Compound, Space group, Method, Remark, Energy of mixing from SrGe2Br6 and SrGe2I6 in the C2/m structure [meV/atom]
SrGe2I5Br, Cm, LDA, doubtful: it includes the strain energy of another functional's geometry, 16.94